First-principles data

HSE06 gives V_O + Se near the interface of a-Al₂O₃ on a-InGaZnO₄ (0.6 Å into the amorphous Al2O3 from interface 1) (remark: one site in one model; a lower structure may be missing; includes a wider rearrangement of the stack; not checked against measurements) a Se binding energy at fixed charge state q = +2 (free-atom reference, positive = bound) of -0.03 eV and a dissociation energy for release of a free Se atom, E_F = E_CBM of a-InGaZnO₄ of 0.70 eV.